Computed values

At the r2SCAN level, GaPtTa6 (Pm-3) (remark: metallic, and in good metals electrons carry most of the heat) shows a ratio of bulk modulus to shear modulus of 2.18, a longitudinal elastic wave velocity (vl) of 4.64 km s⁻¹, a shear wave velocity of 2.48 km s⁻¹, a vm of 2.77 km s⁻¹, a T_Debye of 319 K and a κph,min of 0.80 W/(m K).
According to r2SCAN, Zn2Ag6Sr (P4/mmm) (remark: metallic, and in good metals electrons carry most of the heat) has a ratio of bulk modulus to shear modulus of 2.92, a longitudinal elastic wave velocity (vl) of 3.59 km s⁻¹, a shear wave velocity of 1.74 km s⁻¹, a vm of 1.95 km s⁻¹, a T_Debye of 216 K and a κph,min of 0.54 W/(m K).